Computed values

DFT-HSE06 run on Bi3Te4, I_Te defect (6-fold site) in a sheet, doped with 25% iodine (remark: doubtful) finished: WF = 4.43 eV
DFT-PBEsol run on WIrRh (space group No. 11) finished: cell volume per atom = 14.3 Å^3/atom
HSE06+D3(BJ) run on VMo2TaS8 (space group No. 44), neutral v_S defect (site 3 of 4), 24-atom supercell finished: density of states within about 0.4 eV of the Fermi energy = 0.109 states/eV per atom, degree of spin polarisation around EF = -59.53 %, net spin magnetic moment per cell = 3.949 μB, maximum site-projected spin moment = 1.434 μB
DFT-HSE06 run on AlGa5N5P (space group P1) finished: median energy of optical transitions = 8.107 eV, alloy formation enthalpy from the R3 parent compounds Al6N5P and Ga6N5P = 3.422 meV per atom
PBEsol+D3(BJ)-ATM run on Au8Sn(100) surface (space group No. 139), slab thickness = 8.8 Å finished: surface energy per unit area = 1.62 J/m^2
r2SCAN+SOC run on Ta6WC7(001) surface (space group No. 12), slab thickness = 13.9 Å finished: WF = 3.90 eV
TM run on WP2 (space group Cmc21), Sr substituting for W, 1 in 12 (remark: doubtful: it includes the strain energy of another functional's geometry) finished: substitution energy = 3.33 eV
HISS+SOC run on LuAlSi(100) surface (space group No. 63), slab thickness = 7.9 Å (remark: doubtful) finished: density of states within about 0.2 eV of the Fermi energy = 0.374 states/eV per atom